[r2SCAN] MnRh2Al8 (Immm): Néel temperature = 188 K, magnetic transition temperature (MFA) = 279 K, paramagnetic Curie–Weiss temperature = 113 K, magnon band width = 105 meV, maximum magnon velocity = 42 km s⁻¹
[r²SCAN with hybrid band edges] interface between Al0.9Ba0.1O1.05N0.26 and 4H-SiC (remark: a learned potential made the glass; this method missed its lab check): hole injection barrier = 1.739 eV
[HSE06 + SOC] AsBi3S3 (P2_1/m, monoclinic): S_undoped(900 K) = 12 μV K⁻¹
[r²SCAN+rVV10] Au2Br8Cd (C2/c, monoclinic), 197Au Mössbauer effect: Mössbauer quadrupole splitting of gold = 0.24 mm/s, principal EFG component Vzz at the Au site = 2.12 ×10²¹ V/m², η of the EFG at Au = 0.56
[r²SCAN+rVV10] Cu2HgSeSnTe3 (Cm, monoclinic): RMS atomic displacement (Se, a axis, 298 K) = 0.115 Å, rms displacement of Se along the b axis at 298 K = 0.118 Å, r.m.s. amplitude of thermal vibration of Se along the c-axis at T = 298 K = 0.109 Å
[r2SCAN] Sc3SiN (Cmcm): calculated electronic band gap = 0.00 eV
[r2SCAN] AlCrNiO4 (P4_1, tetragonal): magnetic ordering (Curie) temperature = 144 K, magnetic transition temperature (MFA) = 213 K, spin wave stiffness D = 368 meV Å², exchange stiffness = 2.1 pJ/m
[r²SCAN + SOC] AuFeTe4 (C2/m, monoclinic): Fe orbital moment for magnetization along [4 0 −3] = 0.107 μ_B, m_orb(Fe) for M ∥ b = 0.106 μ_B
[r2SCAN] HfZrPt2 (Amm2): principal EFG component Vzz at the Hf site = 1.73 ×10²¹ V/m², η of the EFG at Hf = 0.74, Hf quadrupolar coupling constant CQ (absolute value) = 141 MHz, highest nuclear quadrupole resonance frequency of hafnium = 28.4 MHz
[r²SCAN with HSE06 band edges] MgO4Se (Cmcm, orthorhombic), Cu(Mg), atomic chemical potentials pinned by the products of host decomposition: formation energy with the Fermi level at midgap = 0.39 eV
[r2SCAN] Ir2MgZr (P4/mmm, tetragonal): principal EFG component Vzz at the Ir site = -14.9 ×10²¹ V/m², η of the EFG at Ir = 0.00, Ir quadrupolar coupling constant CQ (absolute value) = 295 MHz, highest nuclear quadrupole resonance frequency of iridium = 147 MHz
[r2SCAN] AgAuLa2Si2 (P-6m2, hexagonal), 197Au Mössbauer effect: Mössbauer quadrupole splitting of gold = 5.13 mm/s, principal EFG component Vzz at the Au site = 48.4 ×10²¹ V/m², η of the EFG at Au = 0.00
[r²SCAN with HSE06's shift] amorphous Sb18Ge17Te65 (remark: a learned potential made the glass; this method failed a lab check: Tauc gap, between like materials): calculated E_Tauc = 0.552 eV
[r²SCAN+rVV10 with HSE06 band edges] Cu6NbTe8V (P-42m, tetragonal), Vac(Te), 4n site at (0.25, 0.25, 0.37), growth conditions most favorable to the defect (remark: further charges may be stable): E_f(q = 0, EF = E_VBM) = 2.87 eV
[HSE06 + SOC] B6BaF2O24Si3Y6 (P3m1, trigonal), holes in the valence band (remark: The holes are so heavy that they may hop rather than move in bands, which the calculation assumes): max. power factor/τ (T = 600 K) = 10 ×10¹⁰ W/(m K² s), max. power factor/τ (T = 900 K) = 10 ×10¹⁰ W/(m K² s)
[r²SCAN with HSE06 band edges] HfZr3O8 (I-42m), Nb on Hf's site, in the growth that favours it most: formation energy with the Fermi level at midgap = -0.94 eV
[r2SCAN] Mn2Pt3Sr (P6/mmm, hexagonal): principal EFG component Vzz at the Pt site = -21.9 ×10²¹ V/m², η of the EFG at Pt = 0.21
[r²SCAN + SOC] CuMn3Ti4 (P4/mmm, tetragonal): MCA constant = -0.062 MJ/m³, MCA energy = -0.014 meV per magnetic atom
[r²SCAN + SOC] HfSiTe (P4/nmm, tetragonal), negative charge carriers (e⁻) (remark: The undoped crystal's own electrons and holes change the coefficient by 10 μV/K or more up to 10²¹ per cm³ at 300 K, up to 10²¹ at 600 K and up to 10²¹ at 900 K, and the second set's often at heavier doping and lower temperature too. Those values hang on the overlap, and on giving electrons and holes the same relaxation time. r2SCAN can close a real gap. HSE06 gives these bands no gap): thermoelectric power at 900 K and a carrier density of 1e+21 cm⁻³ = -1 μV K⁻¹
[r2SCAN] AgHf4Pt (P4/mmm, tetragonal): principal EFG component Vzz at the Pt site = -22.2 ×10²¹ V/m², η of the EFG at Pt = 0.00
[r²SCAN + SOC] Hf5VFe4 (P4/mmm): MCA constant = -0.060 MJ/m³, MCA energy = -0.012 meV per magnetic atom
[r²SCAN0] Sm2Ti2O5S2 (I4/mmm): formation energy per atom = -3.27 eV/atom
[r2SCAN] Sc3InS (Pnma): principal EFG component Vzz at the In site = 14.5 ×10²¹ V/m², η of the EFG at In = 0.31, In quadrupolar coupling constant CQ (absolute value) = 271 MHz, highest nuclear quadrupole resonance frequency of indium = 44.9 MHz, principal EFG component Vzz at the S site = 0.35 ×10²¹ V/m², η of the EFG at S = 0.52
[r2SCAN] zircon-type O4VYb: net magnetic moment μ = 0.17 μB per atom
[r²SCAN + SOC] Al2FeMgRh4 (P4/mmm, tetragonal): MCA constant = -0.11 MJ/m³, MCA energy = -0.073 meV per magnetic atom
[r2SCAN] Fe2Ga2IrPtTi2 (P-4m2, tetragonal), 193Ir Mössbauer effect: Mössbauer quadrupole splitting of iridium = -0.46 mm/s, principal EFG component Vzz at the Ir site = -3.01 ×10²¹ V/m², η of the EFG at Ir = 0.13
[HSE06 + SOC] BiS6Sb3 (P2_1/m, monoclinic), negative charge carriers (e⁻): thermoelectric power at 600 K and a carrier density of 1e+21 cm⁻³ = -41 μV K⁻¹
[r2SCAN] Bi2MgZr6 (P-62m, hexagonal): electron population outside the atomic regions per formula unit = 0.19
[r2SCAN] AuBCaPt3 (P6/mmm, hexagonal), 197Au Mössbauer effect: Mössbauer quadrupole splitting of gold = -2.98 mm/s, principal EFG component Vzz at the Au site = -28.1 ×10²¹ V/m², η of the EFG at Au = 0.00
[r²SCAN+rVV10 shifted to the HSE06 gap] CsHgGa2I8 (P-3): maximum theoretical PV efficiency for a 0.5-micrometer-thick absorber (direct absorption only) = 5.6 %
[r2SCAN] Sr2AgAuP2 (P-6m2): principal EFG component Vzz at the Au site = 52.8 ×10²¹ V/m², η of the EFG at Au = 0.00, Au quadrupolar coupling constant CQ (absolute value) = 699 MHz, highest nuclear quadrupole resonance frequency of gold = 349 MHz
[r²SCAN+rVV10 shifted to the HSE06 gap] PtC8H12S4 (P-1): index of refraction n for 589 nm light = 1.34